DFT results

At the GGA-PBEsol level, orthorhombic TiW₃N₄ [Imm2] shows a density of states within about 0.2 eV of the Fermi level of 0.380 states/eV per atom.